{"compound": "gaseous Ga(EtCp)", "system": "name: (ethylcyclopentadienyl)gallium", "method": "ωB97M-V//ωB97X-D3(BJ)", "remark": "not checked against measurements", "ionization energy without geometry relaxation [eV]": 8.38, "adiabatic ionization energy [eV]": 7.80}
{"compound": "gaseous Cu(OMe)", "system": "name: methoxocopper", "method": "CCSD(T)//ωB97X-D3(BJ)", "remark": "not checked against measurements", "ionization energy without geometry relaxation [eV]": 8.61, "adiabatic ionization energy [eV]": 8.45, "EA (vertical) [eV]": 1.01, "adiabatic EA [eV]": 1.04, "vertical electron detachment energy of the anion [eV]": 1.16}
{"compound": "gaseous SiMe2(OH)", "system": "name: hydroxodimethylsilicon", "method": "PBE0-D3(BJ)//ωB97X-D3(BJ)", "remark": "not checked against measurements", "ionization energy without geometry relaxation [eV]": 7.41, "adiabatic ionization energy [eV]": 6.21, "EA (vertical) [eV]": 0.21, "adiabatic EA [eV]": 0.78, "vertical electron detachment energy of the anion [eV]": 1.36}
{"compound": "gaseous CoCl2(NCMe)", "system": "name: (acetonitrile)dichlorocobalt", "method": "ωB97M-V//ωB97X-D3(BJ)", "remark": "not checked against measurements", "ionization energy without geometry relaxation [eV]": 9.37, "adiabatic ionization energy [eV]": 9.04, "EA (vertical) [eV]": 1.31, "AEA to a weakly bound anionic complex of fragments [eV]": 2.12, "vertical detachment energy of the anion (weakly bound fragments) [eV]": 3.21}
{"compound": "gaseous CH2F", "system": "name: fluoromethyl radical", "method": "PBE0-D3(BJ)//ωB97X-D3(BJ)", "remark": "not checked against measurements", "ionization energy without geometry relaxation [eV]": 9.66, "vertical electron detachment energy of the anion [eV]": 0.86}
{"compound": "gaseous PO2F", "system": "name: fluorodioxophosphorus", "method": "r²SCAN-D4//ωB97X-D3(BJ)", "remark": "not checked against measurements", "ionization energy without geometry relaxation [eV]": 12.66, "adiabatic ionization energy [eV]": 12.46, "EA (vertical) [eV]": 0.70, "adiabatic EA [eV]": 2.04, "vertical electron detachment energy of the anion [eV]": 3.22}
{"compound": "gaseous LaHCl2", "system": "name: dichlorohydridolanthanum", "method": "CCSD(T)//ωB97X-D3(BJ)", "remark": "not checked against measurements", "ionization energy without geometry relaxation [eV]": 9.48, "adiabatic ionization energy [eV]": 8.74, "EA (vertical) [eV]": 1.20, "adiabatic EA [eV]": 1.29, "vertical electron detachment energy of the anion [eV]": 1.39}
{"compound": "gaseous SiCl3(OSiH3)", "system": "name: trichloro(siloxy)silane", "method": "PBE0-D3(BJ)//ωB97X-D3(BJ)", "remark": "not checked against measurements", "ionization energy without geometry relaxation [eV]": 11.09, "adiabatic ionization energy [eV]": 10.38, "adiabatic EA [eV]": 0.58, "vertical electron detachment energy of the anion [eV]": 2.86}
{"compound": "gaseous AsH2(OEt)", "system": "name: ethoxyarsine", "method": "B2GP-PLYP-D3(BJ)//ωB97X-D3(BJ)", "remark": "not checked against measurements", "ionization energy without geometry relaxation [eV]": 10.08, "adiabatic ionization energy [eV]": 8.98}
{"compound": "gaseous PHBr", "system": "name: bromohydridophosphorus", "method": "PBE0-D3(BJ)//ωB97X-D3(BJ)", "remark": "not checked against measurements", "ionization energy without geometry relaxation [eV]": 9.14, "adiabatic ionization energy [eV]": 9.04, "EA (vertical) [eV]": 1.32, "adiabatic EA [eV]": 1.46, "vertical electron detachment energy of the anion [eV]": 1.55}
{"compound": "gaseous SnH(NMe2)", "system": "name: (dimethylamido)hydridotin", "method": "B2GP-PLYP-D3(BJ)//ωB97X-D3(BJ)", "remark": "not checked against measurements", "ionization energy without geometry relaxation [eV]": 8.39, "adiabatic ionization energy [eV]": 7.77, "EA (vertical) [eV]": 0.32, "adiabatic EA [eV]": 0.52, "vertical electron detachment energy of the anion [eV]": 0.71}
{"compound": "gaseous NbF5(PH3)", "system": "name: pentafluoro(phosphine)niobium", "method": "B2GP-PLYP-D3(BJ)//ωB97X-D3(BJ)", "remark": "not checked against measurements", "ionization energy without geometry relaxation [eV]": 11.75, "EA (vertical) [eV]": 0.71, "adiabatic EA [eV]": 1.58, "vertical electron detachment energy of the anion [eV]": 2.20}
{"compound": "gaseous VO2Cl", "system": "name: chlorodioxovanadium", "method": "PBE0-D3(BJ)//ωB97X-D3(BJ)", "remark": "not checked against measurements; the double hybrid and the other functionals disagree", "ionization energy without geometry relaxation [eV]": 11.45, "adiabatic ionization energy [eV]": 11.01, "vertical electron detachment energy of the anion [eV]": 3.40}
{"compound": "gaseous As(NMe2)2", "system": "name: bis(dimethylamido)arsenic", "method": "r²SCAN-D4//ωB97X-D3(BJ)", "remark": "not checked against measurements", "ionization energy without geometry relaxation [eV]": 6.31, "adiabatic ionization energy [eV]": 5.81, "EA (vertical) [eV]": 0.28, "adiabatic EA [eV]": 0.76, "vertical electron detachment energy of the anion [eV]": 1.12}
{"compound": "gaseous GeMeCl2", "system": "name: dichloro(methyl)germanium", "method": "r²SCAN-D4//ωB97X-D3(BJ)", "remark": "not checked against measurements", "ionization energy without geometry relaxation [eV]": 8.76, "adiabatic ionization energy [eV]": 7.75, "EA (vertical) [eV]": 1.87, "adiabatic EA [eV]": 2.75, "vertical electron detachment energy of the anion [eV]": 3.29}
{"compound": "gaseous NbH3", "system": "name: niobium trihydride", "method": "r²SCAN-D4//ωB97X-D3(BJ)", "remark": "not checked against measurements; a structure keeps a stray imaginary mode", "ionization energy without geometry relaxation [eV]": 8.34, "adiabatic ionization energy [eV]": 8.12, "EA (vertical) [eV]": 1.27, "adiabatic EA [eV]": 1.44}
{"compound": "gaseous HfOBr2", "system": "name: dibromooxohafnium", "method": "B2GP-PLYP-D3(BJ)//ωB97X-D3(BJ)", "remark": "not checked against measurements", "ionization energy without geometry relaxation [eV]": 11.10, "adiabatic ionization energy [eV]": 10.35, "EA (vertical) [eV]": 2.08, "adiabatic EA [eV]": 2.18, "vertical electron detachment energy of the anion [eV]": 2.27}
{"compound": "gaseous AlH(OEt)", "system": "name: ethoxohydridoaluminium", "method": "ωB97M-V//ωB97X-D3(BJ)", "remark": "not checked against measurements", "ionization energy without geometry relaxation [eV]": 7.53, "adiabatic ionization energy [eV]": 6.62, "EA (vertical) [eV]": 0.82, "adiabatic EA [eV]": 1.23, "vertical electron detachment energy of the anion [eV]": 1.56}
{"compound": "gaseous CFCl", "system": "name: chlorofluoromethylene", "method": "B2GP-PLYP-D3(BJ)//ωB97X-D3(BJ)", "ionization energy without geometry relaxation [eV]": 10.85, "adiabatic ionization energy [eV]": 9.98, "adiabatic EA [eV]": 1.10}
{"compound": "gaseous CF3SF5", "system": "name: trifluoromethylsulfur pentafluoride", "method": "B2GP-PLYP-D3(BJ)//ωB97X-D3(BJ)", "ionization energy without geometry relaxation [eV]": 13.85, "adiabatic EA [eV]": 1.41}
{"compound": "gaseous Hf(SiH3)4", "system": "name: tetrakis(silyl)hafnium", "method": "CCSD(T)//ωB97X-D3(BJ)", "remark": "not checked against measurements", "ionization energy without geometry relaxation [eV]": 9.17, "AIE (cation rearranges) [eV]": 7.02, "EA (vertical) [eV]": 1.90, "adiabatic EA [eV]": 2.21, "vertical electron detachment energy of the anion [eV]": 2.37}
{"compound": "gaseous InCl2(OEt)", "system": "name: dichloro(ethoxo)indium", "method": "r²SCAN-D4//ωB97X-D3(BJ)", "remark": "not checked against measurements", "ionization energy without geometry relaxation [eV]": 9.91, "EA (vertical) [eV]": 0.83, "adiabatic EA [eV]": 2.20, "vertical electron detachment energy of the anion [eV]": 3.21}
{"compound": "gaseous SnCp2", "system": "name: bis(cyclopentadienyl)tin", "method": "PBE0-D3(BJ)//ωB97X-D3(BJ)", "remark": "not checked against measurements", "ionization energy without geometry relaxation [eV]": 7.65, "AIE (cation rearranges) [eV]": 7.23, "adiabatic electron affinity (rearranged anion) [eV]": 0.40, "vertical detachment energy of the rearranged negative ion [eV]": 1.46}
{"compound": "gaseous SiO2", "system": "name: silicon dioxide", "method": "ωB97M-V//ωB97X-D3(BJ)", "ionization energy without geometry relaxation [eV]": 12.75, "adiabatic ionization energy [eV]": 12.56}